Crystal & Symmetry & Functional & High-frequency dielectric constant ε$_{∞}$ (r2SCAN) \\
\hline
α-PbCsI$_{3}$ & Pm$\bar{3}$m & r²SCAN & 5.39 \\